Simulation summary

1. thermal molybdenum ALD on Mo(321) with (EtC6H5)2Mo pulsed first and CH₃OH second, doses: 10 Pa for 2 s then 100 Pa for 10 s, with 5 s purges, PhEt: ethylbenzene: a mean-field microkinetic model on RPBE//rev-vdW-DF2 (worse than guessing on published processes) (remark: this model missed its lab check; every site acts as a step edge in the model; the precursor already loosens a ligand as it lands; the model has no sink for the precursor's carbon, so any that stays limits growth; saturation is unsure, as dense layers rebuild the surface; no growth of Mo, with solid C favoured; that may be false, as this functional puts deposition too far uphill; the precursor alone deposits more if its residues can form a compound) net growth per cycle (GPC) of Mo at 300 °C 0.00 atoms/nm², net growth per cycle (GPC) of Mo at 400 °C 0.00 atoms/nm²
2. thermal atomic layer deposition of MoSi₂ from Mo(C₆H₆)₂ followed by Si₃H₈ on the Mo/Si-terminated (110) surface of tetragonal MoSi₂, doses: 10 Pa for 2 s then 100 Pa for 10 s, with 5 s purges: a mean-field microkinetic model on optB88-vdW//rev-vdW-DF2 (worse than guessing on published processes) (remark: this model missed its lab check; the model has no sink for the precursor's carbon, so any that stays limits growth; no growth of MoSi2; that may be false, as this functional puts deposition too far uphill) net growth per cycle (GPC) of Mo at 100 °C 0.00 atoms/nm², net growth per cycle (GPC) of Si at 100 °C 0.00 atoms/nm²